Ba2ZnO3 (C2/c), n-type carriers / r2SCAN with spin–orbit coupling / thermoelectric power (TEP) at 900 K with doping of 1e+18 per cubic centimetre -564 μV/K / thermoelectric power (TEP) at 900 K with doping of 1e+19 per cubic centimetre -370 μV/K / thermoelectric power (TEP) at 900 K with doping of 1e+20 per cubic centimetre -203 μV/K / thermoelectric power (TEP) at 900 K with doping of 1e+21 per cubic centimetre -100 μV/K
TiAsTe (Immm), p-type conduction / r2SCAN with spin–orbit coupling (remark: The undoped crystal's own electrons and holes change the coefficient by 10 μV/K or more up to 10²¹ per cm³ at 300 K, up to 10²¹ at 600 K and up to 10²¹ at 900 K, and the second set's often at heavier doping and lower temperature too. Those values, of which some even have their sign reversed, hang on the overlap, and on giving electrons and holes the same relaxation time. r2SCAN can close a real gap. HSE06 gives these bands no gap) / thermoelectric power (TEP) at 900 K with doping of 1e+18 per cubic centimetre -22 μV/K / thermoelectric power (TEP) at 900 K with doping of 1e+19 per cubic centimetre -21 μV/K / thermoelectric power (TEP) at 900 K with doping of 1e+20 per cubic centimetre -14 μV/K / thermoelectric power (TEP) at 900 K with doping of 1e+21 per cubic centimetre 36 μV/K
Zn2Si2SbAs3 (C2), n-type carriers / r2SCAN with spin–orbit coupling / thermoelectric power (TEP) at 900 K with doping of 1e+18 per cubic centimetre -568 μV/K / thermoelectric power (TEP) at 900 K with doping of 1e+19 per cubic centimetre -388 μV/K / thermoelectric power (TEP) at 900 K with doping of 1e+20 per cubic centimetre -236 μV/K / thermoelectric power (TEP) at 900 K with doping of 1e+21 per cubic centimetre -120 μV/K
Zn2(BO3)(OH) (P21), p-type conduction / r2SCAN with spin–orbit coupling / thermoelectric power (TEP) at 900 K with doping of 1e+18 per cubic centimetre 822 μV/K / thermoelectric power (TEP) at 900 K with doping of 1e+19 per cubic centimetre 623 μV/K / thermoelectric power (TEP) at 900 K with doping of 1e+20 per cubic centimetre 425 μV/K / thermoelectric power (TEP) at 900 K with doping of 1e+21 per cubic centimetre 225 μV/K
Ca3As2P (P-62m), holes / HSE06 with spin–orbit coupling / thermoelectric power (TEP) at 900 K with doping of 1e+18 per cubic centimetre -204 μV/K / thermoelectric power (TEP) at 900 K with doping of 1e+19 per cubic centimetre 19 μV/K / thermoelectric power (TEP) at 900 K with doping of 1e+20 per cubic centimetre 197 μV/K / thermoelectric power (TEP) at 900 K with doping of 1e+21 per cubic centimetre 76 μV/K
rhombohedral HoOF, p-type conduction / DFT-HSE06 / thermoelectric power (TEP) at 900 K with doping of 1e+18 per cubic centimetre 814 μV/K / thermoelectric power (TEP) at 900 K with doping of 1e+19 per cubic centimetre 616 μV/K / thermoelectric power (TEP) at 900 K with doping of 1e+20 per cubic centimetre 417 μV/K / thermoelectric power (TEP) at 900 K with doping of 1e+21 per cubic centimetre 220 μV/K
IrAsS (Pca21), n-type carriers / HSE06 with spin–orbit coupling / thermoelectric power (TEP) at 900 K with doping of 1e+18 per cubic centimetre -586 μV/K / thermoelectric power (TEP) at 900 K with doping of 1e+19 per cubic centimetre -389 μV/K / thermoelectric power (TEP) at 900 K with doping of 1e+20 per cubic centimetre -204 μV/K / thermoelectric power (TEP) at 900 K with doping of 1e+21 per cubic centimetre -101 μV/K
CaCl2 (P42/mnm), electrons / r2SCAN with spin–orbit coupling / thermoelectric power (TEP) at 900 K with doping of 1e+18 per cubic centimetre -695 μV/K / thermoelectric power (TEP) at 900 K with doping of 1e+19 per cubic centimetre -498 μV/K / thermoelectric power (TEP) at 900 K with doping of 1e+20 per cubic centimetre -309 μV/K / thermoelectric power (TEP) at 900 K with doping of 1e+21 per cubic centimetre -171 μV/K
YInS2 (R3m), p-type conduction / HSE06 with spin–orbit coupling / thermoelectric power (TEP) at 900 K with doping of 1e+18 per cubic centimetre 512 μV/K / thermoelectric power (TEP) at 900 K with doping of 1e+19 per cubic centimetre 316 μV/K / thermoelectric power (TEP) at 900 K with doping of 1e+20 per cubic centimetre 141 μV/K
NiHf2S4 (Cm), p-type conduction / r2SCAN with spin–orbit coupling (remark: The undoped crystal's own electrons and holes change the coefficient by 10 μV/K or more up to 10¹⁸ per cm³ at 300 K, up to 10¹⁹ at 600 K and up to 10²⁰ at 900 K, and the second set's often at heavier doping and lower temperature too. Those values, of which some even have their sign reversed, hang on the gap, and on giving electrons and holes the same relaxation time. r2SCAN usually makes a gap too narrow. HSE06 gives these bands a gap of 0.88 eV) / thermoelectric power (TEP) at 900 K with doping of 1e+18 per cubic centimetre -50 μV/K / thermoelectric power (TEP) at 900 K with doping of 1e+19 per cubic centimetre -14 μV/K / thermoelectric power (TEP) at 900 K with doping of 1e+20 per cubic centimetre 174 μV/K / thermoelectric power (TEP) at 900 K with doping of 1e+21 per cubic centimetre 131 μV/K
Rb2NaBiF6 (Fm-3m), electrons / HSE06 with spin–orbit coupling / thermoelectric power (TEP) at 900 K with doping of 1e+18 per cubic centimetre -779 μV/K / thermoelectric power (TEP) at 900 K with doping of 1e+19 per cubic centimetre -581 μV/K / thermoelectric power (TEP) at 900 K with doping of 1e+20 per cubic centimetre -382 μV/K / thermoelectric power (TEP) at 900 K with doping of 1e+21 per cubic centimetre -181 μV/K
orthorhombic-I HfO2 (Pbca), n-type carriers / r2SCAN with spin–orbit coupling / thermoelectric power (TEP) at 900 K with doping of 1e+18 per cubic centimetre -762 μV/K / thermoelectric power (TEP) at 900 K with doping of 1e+19 per cubic centimetre -564 μV/K / thermoelectric power (TEP) at 900 K with doping of 1e+20 per cubic centimetre -366 μV/K / thermoelectric power (TEP) at 900 K with doping of 1e+21 per cubic centimetre -172 μV/K
LiBeAs (P4/nmm), n-type carriers / HSE06 with spin–orbit coupling / thermoelectric power (TEP) at 900 K with doping of 1e+18 per cubic centimetre -591 μV/K / thermoelectric power (TEP) at 900 K with doping of 1e+19 per cubic centimetre -396 μV/K / thermoelectric power (TEP) at 900 K with doping of 1e+20 per cubic centimetre -229 μV/K / thermoelectric power (TEP) at 900 K with doping of 1e+21 per cubic centimetre -144 μV/K
CaSc2O4 (Cmcm), n-type carriers / r2SCAN with spin–orbit coupling / thermoelectric power (TEP) at 900 K with doping of 1e+18 per cubic centimetre -638 μV/K / thermoelectric power (TEP) at 900 K with doping of 1e+19 per cubic centimetre -440 μV/K / thermoelectric power (TEP) at 900 K with doping of 1e+20 per cubic centimetre -247 μV/K / thermoelectric power (TEP) at 900 K with doping of 1e+21 per cubic centimetre -91 μV/K
C2H2N8O3Pb (C2/c), p-type conduction / HSE06 with spin–orbit coupling / thermoelectric power (TEP) at 900 K with doping of 1e+18 per cubic centimetre 791 μV/K / thermoelectric power (TEP) at 900 K with doping of 1e+19 per cubic centimetre 593 μV/K / thermoelectric power (TEP) at 900 K with doping of 1e+20 per cubic centimetre 394 μV/K / thermoelectric power (TEP) at 900 K with doping of 1e+21 per cubic centimetre 193 μV/K
stannite Cu2CdGeS4, n-type carriers / HSE06 with spin–orbit coupling / thermoelectric power (TEP) at 900 K with doping of 1e+18 per cubic centimetre -429 μV/K / thermoelectric power (TEP) at 900 K with doping of 1e+19 per cubic centimetre -239 μV/K / thermoelectric power (TEP) at 900 K with doping of 1e+20 per cubic centimetre -102 μV/K
SrHfTeO6 (P-31c), p-type conduction / HSE06 with spin–orbit coupling / thermoelectric power (TEP) at 900 K with doping of 1e+18 per cubic centimetre 837 μV/K / thermoelectric power (TEP) at 900 K with doping of 1e+19 per cubic centimetre 639 μV/K / thermoelectric power (TEP) at 900 K with doping of 1e+20 per cubic centimetre 441 μV/K / thermoelectric power (TEP) at 900 K with doping of 1e+21 per cubic centimetre 244 μV/K
YN (P63/mmc), electrons / HSE06 with spin–orbit coupling / thermoelectric power (TEP) at 900 K with doping of 1e+18 per cubic centimetre -584 μV/K / thermoelectric power (TEP) at 900 K with doping of 1e+19 per cubic centimetre -386 μV/K / thermoelectric power (TEP) at 900 K with doping of 1e+20 per cubic centimetre -198 μV/K / thermoelectric power (TEP) at 900 K with doping of 1e+21 per cubic centimetre -63 μV/K
PdF4 (Fdd2), electrons / r2SCAN with spin–orbit coupling (remark: The undoped crystal's own electrons and holes change the coefficient by 10 μV/K or more up to 10¹⁹ per cm³ at 900 K, and the second set's often at heavier doping and lower temperature too. Those values hang on the gap, and on giving electrons and holes the same relaxation time. r2SCAN usually makes a gap too narrow. HSE06 gives these bands a gap of 2.97 eV; The electrons are so heavy that they may hop rather than move in bands, which the calculation assumes) / thermoelectric power (TEP) at 900 K with doping of 1e+18 per cubic centimetre -457 μV/K / thermoelectric power (TEP) at 900 K with doping of 1e+19 per cubic centimetre -654 μV/K / thermoelectric power (TEP) at 900 K with doping of 1e+20 per cubic centimetre -469 μV/K / thermoelectric power (TEP) at 900 K with doping of 1e+21 per cubic centimetre -269 μV/K
AgZrF5 (Immm), n-type carriers / HSE06 with spin–orbit coupling / thermoelectric power (TEP) at 900 K with doping of 1e+18 per cubic centimetre -676 μV/K / thermoelectric power (TEP) at 900 K with doping of 1e+19 per cubic centimetre -480 μV/K / thermoelectric power (TEP) at 900 K with doping of 1e+20 per cubic centimetre -297 μV/K / thermoelectric power (TEP) at 900 K with doping of 1e+21 per cubic centimetre -179 μV/K
stannite Cu2ZnSiS4, n-type carriers / HSE06 with spin–orbit coupling / thermoelectric power (TEP) at 900 K with doping of 1e+18 per cubic centimetre -488 μV/K / thermoelectric power (TEP) at 900 K with doping of 1e+19 per cubic centimetre -297 μV/K / thermoelectric power (TEP) at 900 K with doping of 1e+20 per cubic centimetre -161 μV/K
HfPtGe (Pnma), electrons / HSE06 with spin–orbit coupling / thermoelectric power (TEP) at 900 K with doping of 1e+18 per cubic centimetre -21 μV/K / thermoelectric power (TEP) at 900 K with doping of 1e+19 per cubic centimetre -23 μV/K / thermoelectric power (TEP) at 900 K with doping of 1e+20 per cubic centimetre -40 μV/K / thermoelectric power (TEP) at 900 K with doping of 1e+21 per cubic centimetre -61 μV/K
CaPb2UO6 (P21/c), p-type conduction / HSE06 with spin–orbit coupling / thermoelectric power (TEP) at 900 K with doping of 1e+18 per cubic centimetre 743 μV/K / thermoelectric power (TEP) at 900 K with doping of 1e+19 per cubic centimetre 545 μV/K / thermoelectric power (TEP) at 900 K with doping of 1e+20 per cubic centimetre 348 μV/K / thermoelectric power (TEP) at 900 K with doping of 1e+21 per cubic centimetre 160 μV/K
SrGa2Te4 (Cccm), p-type conduction / HSE06 with spin–orbit coupling / thermoelectric power (TEP) at 900 K with doping of 1e+18 per cubic centimetre 511 μV/K / thermoelectric power (TEP) at 900 K with doping of 1e+19 per cubic centimetre 437 μV/K / thermoelectric power (TEP) at 900 K with doping of 1e+20 per cubic centimetre 251 μV/K / thermoelectric power (TEP) at 900 K with doping of 1e+21 per cubic centimetre 105 μV/K
tetragonal Lu2Ge2O7, p-type conduction / r2SCAN with spin–orbit coupling (remark: The holes are so heavy that they may hop rather than move in bands, which the calculation assumes) / thermoelectric power (TEP) at 900 K with doping of 1e+18 per cubic centimetre 880 μV/K / thermoelectric power (TEP) at 900 K with doping of 1e+19 per cubic centimetre 681 μV/K / thermoelectric power (TEP) at 900 K with doping of 1e+20 per cubic centimetre 483 μV/K / thermoelectric power (TEP) at 900 K with doping of 1e+21 per cubic centimetre 285 μV/K
Ba2Se3S (P1), n-type carriers / HSE06 with spin–orbit coupling / thermoelectric power (TEP) at 900 K with doping of 1e+18 per cubic centimetre -687 μV/K / thermoelectric power (TEP) at 900 K with doping of 1e+19 per cubic centimetre -489 μV/K / thermoelectric power (TEP) at 900 K with doping of 1e+20 per cubic centimetre -290 μV/K / thermoelectric power (TEP) at 900 K with doping of 1e+21 per cubic centimetre -95 μV/K
elpasolite Rb2NaYF6, p-type conduction / HSE06 with spin–orbit coupling (remark: The holes are so heavy that they may hop rather than move in bands, which the calculation assumes) / thermoelectric power (TEP) at 900 K with doping of 1e+18 per cubic centimetre 907 μV/K / thermoelectric power (TEP) at 900 K with doping of 1e+19 per cubic centimetre 708 μV/K / thermoelectric power (TEP) at 900 K with doping of 1e+20 per cubic centimetre 510 μV/K / thermoelectric power (TEP) at 900 K with doping of 1e+21 per cubic centimetre 311 μV/K
rock-salt LuBi (Fm-3m), holes / r2SCAN with spin–orbit coupling (remark: The undoped crystal's own electrons and holes change the coefficient by 10 μV/K or more up to 10²¹ per cm³ at 300 K, up to 10²¹ at 600 K and up to 10²¹ at 900 K, and the second set's often at heavier doping and lower temperature too. Those values, of which some even have their sign reversed, hang on the overlap, and on giving electrons and holes the same relaxation time. r2SCAN can close a real gap. HSE06 gives these bands no gap) / thermoelectric power (TEP) at 900 K with doping of 1e+18 per cubic centimetre -18 μV/K / thermoelectric power (TEP) at 900 K with doping of 1e+19 per cubic centimetre -18 μV/K / thermoelectric power (TEP) at 900 K with doping of 1e+20 per cubic centimetre -17 μV/K / thermoelectric power (TEP) at 900 K with doping of 1e+21 per cubic centimetre -3 μV/K
Mg3In2S6 (R3), n-type carriers / HSE06 with spin–orbit coupling / thermoelectric power (TEP) at 900 K with doping of 1e+18 per cubic centimetre -477 μV/K / thermoelectric power (TEP) at 900 K with doping of 1e+19 per cubic centimetre -282 μV/K / thermoelectric power (TEP) at 900 K with doping of 1e+20 per cubic centimetre -115 μV/K
BaCdSbF (P4/nmm), p-type conduction / r2SCAN with spin–orbit coupling (remark: The undoped crystal's own electrons and holes change the coefficient by 10 μV/K or more up to 10¹⁹ per cm³ at 600 K and up to 10¹⁹ at 900 K, and the second set's often at heavier doping and lower temperature too. Those values, of which some even have their sign reversed, hang on the gap, and on giving electrons and holes the same relaxation time. r2SCAN usually makes a gap too narrow. HSE06 gives these bands a gap of 0.65 eV) / thermoelectric power (TEP) at 900 K with doping of 1e+18 per cubic centimetre -99 μV/K / thermoelectric power (TEP) at 900 K with doping of 1e+19 per cubic centimetre 129 μV/K / thermoelectric power (TEP) at 900 K with doping of 1e+20 per cubic centimetre 215 μV/K / thermoelectric power (TEP) at 900 K with doping of 1e+21 per cubic centimetre 94 μV/K
SrGe3S4 (Pm), n-type carriers / r2SCAN with spin–orbit coupling (remark: The undoped crystal's own electrons and holes change the coefficient by 10 μV/K or more up to 10¹⁸ per cm³ at 900 K, and the second set's often at heavier doping and lower temperature too. Those values hang on the gap, and on giving electrons and holes the same relaxation time. r2SCAN usually makes a gap too narrow. HSE06 gives these bands a gap of 1.19 eV) / thermoelectric power (TEP) at 900 K with doping of 1e+18 per cubic centimetre -486 μV/K / thermoelectric power (TEP) at 900 K with doping of 1e+19 per cubic centimetre -334 μV/K / thermoelectric power (TEP) at 900 K with doping of 1e+20 per cubic centimetre -144 μV/K
SrBiBS4 (C2/m), p-type conduction / r2SCAN with spin–orbit coupling / thermoelectric power (TEP) at 900 K with doping of 1e+18 per cubic centimetre 654 μV/K / thermoelectric power (TEP) at 900 K with doping of 1e+19 per cubic centimetre 457 μV/K / thermoelectric power (TEP) at 900 K with doping of 1e+20 per cubic centimetre 263 μV/K / thermoelectric power (TEP) at 900 K with doping of 1e+21 per cubic centimetre 98 μV/K